Computed values

r²SCAN predicts that Ti<sub>2</sub>MoAu [P4/mmm, tetragonal] has a σ<sub>abs</sub>/V for a small spherical nanoparticle in water at λ = 400–700 nm of 10 μm²/μm³ and a σ<sub>abs</sub>/V for a small spherical nanoparticle in water at λ = 700–1350 nm of 4.8 μm²/μm³.
r2SCAN+rVV10 gives Cs<sub>2</sub>Cu<sub>2</sub>AuBr<sub>6</sub> [C2/m, monoclinic] a σ<sub>abs</sub>/V for a small spherical nanoparticle in water at λ = 400–700 nm of 8.4 μm²/μm³ and a σ<sub>abs</sub>/V for a small spherical nanoparticle in water at λ = 700–1350 nm of 7.3 μm²/μm³.
r²SCAN predicts that Ca2AgNiN2 [Pmmm] has a σ<sub>abs</sub>/V for a small spherical nanoparticle in water at λ = 400–700 nm of 15 μm²/μm³ and a σ<sub>abs</sub>/V for a small spherical nanoparticle in water at λ = 700–1350 nm of 9.2 μm²/μm³.
r²SCAN gives B2 YMg [Pm-3m, cubic] a σ<sub>abs</sub>/V for a small spherical nanoparticle in water at λ = 400–700 nm of 20 μm²/μm³ and a σ<sub>abs</sub>/V for a small spherical nanoparticle in water at λ = 700–1350 nm of 6.7 μm²/μm³.
r²SCAN gives Mg<sub>3</sub>Ag<sub>2</sub>Zn<sub>4</sub> [C2/m, monoclinic] a σ<sub>abs</sub>/V for a small spherical nanoparticle in water at λ = 400–700 nm of 8.3 μm²/μm³ and a σ<sub>abs</sub>/V for a small spherical nanoparticle in water at λ = 700–1350 nm of 2.9 μm²/μm³.
r²SCAN gives LaNiAl<sub>2</sub> [Cmcm, orthorhombic] a σ<sub>abs</sub>/V for a small spherical nanoparticle in water at λ = 400–700 nm of 18 μm²/μm³ and a σ<sub>abs</sub>/V for a small spherical nanoparticle in water at λ = 700–1350 nm of 5.2 μm²/μm³.
r²SCAN gives RhPdZn4 [C2/m] a σ<sub>abs</sub>/V for a small spherical nanoparticle in water at λ = 400–700 nm of 20 μm²/μm³ and a σ<sub>abs</sub>/V for a small spherical nanoparticle in water at λ = 700–1350 nm of 5.2 μm²/μm³.
r²SCAN gives Zr<sub>4</sub>IrCu [P4/mmm, tetragonal] a σ<sub>abs</sub>/V for a small spherical nanoparticle in water at λ = 400–700 nm of 14 μm²/μm³ and a σ<sub>abs</sub>/V for a small spherical nanoparticle in water at λ = 700–1350 nm of 4.6 μm²/μm³.
r²SCAN gives Zn<sub>2</sub>In<sub>2</sub>Bi [P4/mbm, tetragonal] a σ<sub>abs</sub>/V for a small spherical nanoparticle in water at λ = 400–700 nm of 6.4 μm²/μm³ and a σ<sub>abs</sub>/V for a small spherical nanoparticle in water at λ = 700–1350 nm of 1.5 μm²/μm³.
r²SCAN gives Ag<sub>2</sub>In<sub>4</sub>Ga [C2/m, monoclinic] a σ<sub>abs</sub>/V for a small spherical nanoparticle in water at λ = 400–700 nm of 8.3 μm²/μm³ and a σ<sub>abs</sub>/V for a small spherical nanoparticle in water at λ = 700–1350 nm of 1.9 μm²/μm³.
r²SCAN predicts that Y<sub>2</sub>CTe [R3m, rhombohedral] has a σ<sub>abs</sub>/V for a small spherical nanoparticle in water at λ = 400–700 nm of 9.0 μm²/μm³ and a σ<sub>abs</sub>/V for a small spherical nanoparticle in water at λ = 700–1350 nm of 3.4 μm²/μm³.
r²SCAN gives BaPdPtGa<sub>2</sub> [P4/nmm, tetragonal] a σ<sub>abs</sub>/V for a small spherical nanoparticle in water at λ = 400–700 nm of 27 μm²/μm³ and a σ<sub>abs</sub>/V for a small spherical nanoparticle in water at λ = 700–1350 nm of 5.3 μm²/μm³.
r²SCAN predicts that Y3Pd5Si [Imma] has a σ<sub>abs</sub>/V for a small spherical nanoparticle in water at λ = 400–700 nm of 20 μm²/μm³ and a σ<sub>abs</sub>/V for a small spherical nanoparticle in water at λ = 700–1350 nm of 6.5 μm²/μm³.
r²SCAN gives TiV<sub>2</sub>Cr [P4/mmm, tetragonal] a σ<sub>abs</sub>/V for a small spherical nanoparticle in water at λ = 400–700 nm of 9.1 μm²/μm³ and a σ<sub>abs</sub>/V for a small spherical nanoparticle in water at λ = 700–1350 nm of 6.2 μm²/μm³.
r²SCAN predicts that Ba<sub>3</sub>Au<sub>2</sub>In<sub>9</sub> [Immm, orthorhombic] has a σ<sub>abs</sub>/V for a small spherical nanoparticle in water at λ = 400–700 nm of 15 μm²/μm³ and a σ<sub>abs</sub>/V for a small spherical nanoparticle in water at λ = 700–1350 nm of 4.6 μm²/μm³.
r2SCAN+rVV10 predicts that SrLaRh [P3m1] has a σ<sub>abs</sub>/V for a small spherical nanoparticle in water at λ = 400–700 nm of 20 μm²/μm³ and a σ<sub>abs</sub>/V for a small spherical nanoparticle in water at λ = 700–1350 nm of 7.5 μm²/μm³.